Formula  Space group  Case  measured  Functional  Remark  Result
TaRuCo  P63/mmc  at 3 GPa  -  HSE06  -  frequency of the lowest Γ-point optical mode (negative values denote imaginary frequencies) 98.88 cm-1
CPbSi4  Imm2  -3.6% strain along the [010] axis, no transverse cell relaxation  -  PBEsol  without LO-TO splitting  ω_max(Γ) 651 cm-1
MgCd3S2Se2  R3m  at 4.5 GPa  -  r2SCAN  -  calculated minimum direct energy gap 1.481 eV
BiCdI6Rb  P312  -  -  r2SCAN  -  cell volume per atom 47.9 Å^3/atom
kotulskite (PdTe)  P63/mmc  -1.5% uniaxial strain along [0001]  -  HSE06  -  frequency of the lowest Γ-point optical mode (negative values denote imaginary frequencies) 73.29 cm-1
tungsten(V) oxytribromide (WOBr3)  C2/m  uniaxial [100] strain of +1%  -  r2SCAN+rVV10  without LO-TO splitting  ω_max(Γ) 532 cm-1
RbAu3Te2  P-3m1  -  -  optPBE-vdW  doubtful: it relaxed to a cell whose proportions differ from the given one's by over 8%  elastic stiffness constant C13 11.35 GPa; elastic stiffness constant C33 14.84 GPa; elastic stiffness constant C44 11.46 GPa; polycrystalline Poisson's ratio ν (Hill average) 0.338; aggregate compressional wave velocity V_P 1.600 km/s; v_t (polycrystal) 0.791 km/s
S3Se3Sn2Ti  P3m1  -  -  LDA  -  ΔE_f -0.67 eV atom⁻¹
NbS4W  P2/m  -  -  BEEF-vdW  doubtful: the cell and its end members may not have kept one structure  ΔE_mix vs. R-3m NbS2 and R-3m WS2 2.467 meV/atom
lithium aluminum disulfide (LiAlS2)  I-42d  -  -  PET-OMat-S+D3(BJ) (machine-learned potential)  -  cell volume per atom 19.1 Å^3/atom
AuHfSc2  P4/mmm  -  -  HSE06  -  electronic DOS in a window of about ±0.2 eV centered on the Fermi energy 0.755 states/eV per atom; average electron speed at the Fermi level 3.524 10⁵ m/s
ZrPtSSe3  P3m1  +0.75% biaxial strain in the (0001) plane  -  rVV10  -  frequency of the lowest Γ-point optical mode (negative values denote imaginary frequencies) 27.79 cm-1
CuFe2Pt  P4/mmm  -  -  MACE-MPA-0 (machine-learned potential)  doubtful: the cell and its end members may not have kept one structure  ΔE_mix vs. Pm-3m Fe3Pt and Pm-3m Cu3Pt 17.49 meV/atom
KO2Rh  P6_3/mmc  -  -  WC  -  harmonic mean of the directional hole effective masses 5.699 mₑ
Ta6CN2  P-31m  -  -  PBEsol  -  electronic DOS in a window of about ±0.2 eV centered on the Fermi energy 0.318 states/eV per atom; G_Hill 145.5 GPa; E_VRH 375.4 GPa; elastic stiffness constant C11 477.0 GPa; elastic stiffness constant C12 202.1 GPa; elastic stiffness constant C13 206.1 GPa
CaGa2GePd  I4mm  -  -  optB88-vdW  -  bulk modulus K 62 GPa
SiTaZr  Fmmm  -  -  PBEsol  -  electronic DOS in a window of about ±0.2 eV centered on the Fermi energy 0.544 states/eV per atom; G_Hill 117.2 GPa; E_VRH 287.8 GPa; intraband plasma frequency ω_p (isotropic average) 3.990 eV; product of resistivity and electron mean free path, averaged over directions 14.15 10⁻¹⁶ Ω m²; E − E(P4/nmm) 30.40 meV/atom
InO4W  Cmmm  -  -  HSE06  -  ΔE_f -1.77 eV atom⁻¹
lithium indium ditelluride (LiInTe2)  P-3m1  uniaxial [11-20] strain of +0.75%  unstrained LiInTe2 (tetragonal, I-42d): band gap 1.5 eV (direct)  GW (G0W0 from HSE06)  -  calculated band gap E_g 0.94 eV
Ag3Au2Mg3  P-62m  -  -  PBEsol  -  cell volume per atom 17.7 Å^3/atom
Ga2Hf3N2Nb  P3m1  -  -  BEEF-vdW  -  electronic DOS in a window of about ±0.2 eV centered on the Fermi energy 0.451 states/eV per atom
ordered Ge0.5Si0.5C  R3m  at 10 GPa  -  HSE06  -  calculated band gap E_g 1.02 eV
C3W4  R3m  -  -  BEEF-vdW  doubtful: it includes the strain energy of another functional's geometry  ΔE_f 0.14 eV atom⁻¹
Pb3Sn  R3m  -  -  r2SCAN  -  cell volume per atom 40.3 Å^3/atom
CdLi4N2  R-3m  -  -  PBEsol  without LO-TO splitting  ω_max(Γ) 628 cm-1
AlAuS2  C2/c  (001) biaxial strain, ε_∥ = +1.5%, ε_⊥ = 0  -  evGW0@PBEsol  -  calculated band gap E_g 1.43 eV
IrNiSi2  Pmn2_1  -  -  r2SCAN  -  cell volume per atom 13.2 Å^3/atom
AsB2P  Pmc2_1  ε_biax = +2.4% in the (001) plane  -  GFN1-xTB (tight binding)  -  calculated band gap E_g 2.30 eV
NbMoSSe3  P3m1  -  -  rVV10  -  frequency of the lowest Γ-point optical mode (negative values denote imaginary frequencies) 21.31 cm-1
zinc silicon nitride (ZnSiN2)  R3m  at 5 GPa  -  HSE06+D3(BJ)  -  calculated band gap E_g 2.20 eV
MgSe2Sn  P6_3mc  +1.6% strain along the [1-100] axis, no transverse cell relaxation  -  rVV10  without LO-TO splitting  ω_max(Γ) 286 cm-1
Au3Zn2  Immm  on the lattice of Au3Cu2  -  MVS  -  electronic DOS in a window of about ±0.2 eV centered on the Fermi energy 0.232 states/eV per atom